Calculated properties

| crystal | symmetry | case | theory | remark | result |
|---|---|---|---|---|---|
| OsAl | No. 221 | La-on-Os substitution (LaOs), rich limits from the elemental reference phases or the onset of spontaneous vacancy formation, neglecting secondary compound phases | r2SCAN | not checked against measurements | La impurity formation energy in the Os-rich limit, referenced to bulk La 3.14 eV; La impurity formation energy in the Al-rich limit, referenced to bulk La 2.26 eV |
| S adatom on Pd(100) | - | - | transition-state theory on r²SCAN+rVV10 with PBEsol's prefactor | this method missed its lab check on barriers; the slab's magnetism may be an artefact | hopping rate per path in the easiest direction at 25 °C 2.3e-09 s⁻¹; hopping rate per path in the easiest direction at 100 °C 4.6e-05 s⁻¹; hopping rate per path in the easiest direction at 250 °C 3.7 s⁻¹; hopping rate per path in the easiest direction at 400 °C 1900 s⁻¹ |
| cubic BN (F-43m) with a 6.25% Se fraction on the N sublattice (5.3×10²¹ cm⁻³) | - | without spin-orbit coupling, periodic arrangement of neutral dopant atoms, undoped bulk r2SCAN cell dimensions | HSE06 on r²SCAN geometries | not checked against measurements | E_v(doped) − E_v(undoped) for the lowest sublevel of the split edge -1.389 eV; weight of the lowest split VBM level in the spectral function 15 %; E_v(doped) − E_v(undoped) for the second-lowest sublevel of the split edge 0.337 eV; spectral weight of the second-lowest sublevel of the split valence band edge 81 % |
| polar orthorhombic (Pca21) Hf0.25Zr0.75O2 with Sr on 3.12% of the cation sites and compensating vacancies on 1.56% of the O sites | - | stress-free, one quasi-random Zr24Hf7SrO63 cell, uniform polarization reversal through the tetragonal structure | r2SCAN | not checked against measurements | activation barrier for ferroelectric switching 44.0 meV per formula unit; energy of the switched state referenced to the as-built state, dopants staying on the same sites 26.4 meV per formula unit; spontaneous polarisation along c, taken as half the switched charge 46.5 μC cm⁻² |
| monoclinic HfO2 | - | defect pair of a W-on-Hf substitution and a Hf vacancy (WHf–VHf), spin-polarized, total moment 0 μB at charge state 0 and 1 μB at charge state -1 | HSE06 | one charge is never the lowest (negative U); from an extrapolated curve; such values missed their lab check | energy released on relaxing charge state 0 from the equilibrium geometry of charge state -1 to its own 2.87 eV |
| wurtzite AlN(0001) thin-film capacitor with its top and bottom Pt(111) electrodes shorted together | - | 8 cation planes thick, fcc Pt strained to fit the film, single domain, with 1/3 F added for each outermost cation at its top interface | r²SCAN+rVV10 | not checked against measurements; an electrode reconstructed; an interface reacted; such voltages were far off in lab checks, mostly with the wrong sign | built-in voltage V_bi (top minus bottom electron barrier, D = 0) -0.54 V |
| Ni(CH3C(CH2)CH3)(tmeda)Cl adsorbed on Al-terminated Ni2Al3(10-11) | - | tmeda: tetramethylethylenediamine | r²SCAN+rVV10//rev-vdW-DF2 | the same calculation in rev-vdW-DF2 missed its lab check; may include the slab's own magnetism; a pose with a barely broken bond is lower; some starts fell apart, so it may be short-lived | ΔE_form, energy zero set by solid Ni and CH4, NH3, HCl and H2 gases 7.87 eV |
| rhombohedral LaAlO3 | - | defect pair of a F-on-O substitution and a La vacancy (FO–VLa), most stable geometry for each charge state | HSE06 | rough, as the host's stress is far from linear; the supercell may bias an open shell's anisotropy; not checked against measurements | Fermi level above E_V at which the stable charge state changes between 0 and -1, for a hydrostatic volume change of -1.5% 0.534 eV; Fermi level above E_V at which the stable charge state changes between 0 and -1, for a hydrostatic volume change of +1.5% 0.550 eV; (0/-1) charge transition level above the VBM at +2% biaxial strain in the (001) plane 0.516 eV; (0/-1) charge transition level above the VBM at -1% strain under uniaxial stress along [100], most favorable defect orientation 0.434 eV |